First-principles data

Crystal	Space group	Case	Functional	Remark	Result
ScInO3	R-3	(0001) surface, 19.4 Å film	DFT (PBE)	-	computed Eg^dir 2.833 eV
Th2SiGeO8	I-4m2	-	r2SCAN meta-GGA	-	static dielectric constant κ 13.3
Sn3PbSe2Te2	I4/mmm	-	MS2	doubtful: it includes the strain energy of another functional's geometry	mixing energy relative to Pb2SeTe and Sn2SeTe in the P4/mmm structure -2.900 meV per atom
Ge6S2SeTe3	P1	As replacing S (site 1 of 2), 1 in 4	r2SCAN meta-GGA	doubtful: it includes the strain energy of another functional's geometry	substitution energy E_sub 0.65 eV
LaIn3	Pm-3m	neutral La monovacancy, 32-atom cell	DFT (PBE)	-	avg. 1NN radial relaxation around the defect (+ outward, − inward) -0.123 angstrom; largest host-atom relaxation distance 0.123 angstrom
Th2SbO2I	P4mm	Cl replacing I, 1 in 4	DFT (PBEsol)	-	substitution energy E_sub -0.90 eV
Ga3PAs2	Imm2	(010) facet, 5.9 Å film	DFT (PBEsol)	-	γ_surf 0.76 J m-2
ScInSi2O7	C2	neutral native Si interstitial, 33-atom cell, from the pure elements	DFT-LDA	doubtful: it includes the strain energy of another functional's geometry	E_form 2.83 eV
ZrNb3C4	R-3m	(11-20) facet, 4.8 Å film	DFT (PBEsol)	-	mean NN distance 2.169 angstrom; film thickness measured between the outermost atomic centers 3.165 angstrom; smallest interatomic separation 2.103 angstrom
ordered CdS0.8Se0.2	Cm	Mn replacing Cd (site 3 of 5), 1 in 15	r2SCAN meta-GGA	doubtful: it includes the strain energy of another functional's geometry	substitution energy E_sub -0.50 eV
CoNi2Al3	Cmmm	-	DFT (PBEsol)	-	electronic DOS in a window of about ±0.2 eV centered on the Fermi energy 0.590 states/eV per atom
GeSi2	C2/m	neutral Si monovacancy (site 3 of 4), 72-atom cell	HSEsol	-	computed energy separation between the highest filled and lowest empty states 0.000 eV; max. atomic spin moment ms 0.193 Bohr magnetons
Ba2TiSnO6	P4mm	-	DFT (PBEsol)	doubtful: it includes the strain energy of another functional's geometry	mixing energy relative to BaTiO3 and BaSnO3 in the R3m structure -5.230 meV per atom
MgPb4SnS6	P2/m	(110) facet, 7.2 Å film	SevenNet-l3i5 (machine-learned potential)	-	γ_surf 0.29 J m-2
MoCr2Ge6	C222	(001) facet, 20.0 Å film	DFT (PBEsol)	doubtful: it includes the strain energy of another functional's geometry	γ_surf 1.37 J m-2
In2Ga3AsN4	P1	Sn replacing Ga (site 1 of 3), 1 in 9	r2SCAN meta-GGA	doubtful: it includes the strain energy of another functional's geometry	substitution energy E_sub 1.90 eV
ZrTiGe2Si2	C2	-	DFT-LDA	-	electronic DOS in a window of about ±0.4 eV centered on the Fermi energy 0.375 states/eV per atom
Pb4SSeTe2	Pmm2	-	SevenNet-l3i5 (machine-learned potential)	-	E_f -0.47 eV per atom
Ni2MnGa	I4/mmm	(100) surface, 7.5 Å film	DFT (PBE)	-	WF 4.45 eV
VSb2	I4/mcm	(101) facet, 10.5 Å film	r2SCAN meta-GGA	-	WF 4.23 eV
ZrGeSi4N8	Pm	-	DFT (PBEsol)	-	E_f -1.03 eV per atom
C2As2Te	P-3m1	2D sheet, 1 layer	r²SCAN+D3(BJ)	-	E_f 0.88 eV per atom
PbSiC2	P3m1	(11-20) facet, 5.1 Å film	PBE+D3(BJ)	doubtful: it includes the strain energy of another functional's geometry	γ_surf 1.34 J m-2
1T-PtSSe	-	neutral S monovacancy, 27-atom cell, from the pure elements	PBE+D3(BJ)	-	E_form 2.22 eV
InCu7O4	C2/m	neutral Cu monovacancy (site 4 of 4), 24-atom cell	r²SCAN+D4	-	computed maximum gap around the Fermi energy 0.474 eV; computed energy separation between the highest filled and lowest empty states 0.000 eV
Cs2TiPCl	P-6m2	(11-20) surface, 8.5 Å film	WC	-	WF 1.94 eV
Sr3SnHf2O9	Cmmm	-	DFT (PBEsol)	-	computed band gap 3.91 eV
Se	P3121	neutral Se vacancy, 27-atom cell	r²SCAN+D3(BJ)	doubtful: it relaxed to a cell whose proportions differ from the given one's by over 8%	total magnetization of the cell 0.000 Bohr magnetons; max. atomic spin moment ms 0.000 Bohr magnetons
In4N2PSb	P1	-	DFT (PBE)	-	electronic DOS in a window of about ±0.4 eV centered on the Fermi energy 0.201 states/eV per atom
YB6	Pm-3m	neutral B monovacancy, 28-atom cell, Y-rich	MACE-MPA-0 (machine-learned potential)	-	E_form 1.90 eV
W2MoS6	Cm	-	optB88-vdW	-	computed band gap 0.85 eV
MgZn3S2Se2	P3m1	-	MACE-MPA-0 (machine-learned potential)	-	E_f -0.87 eV per atom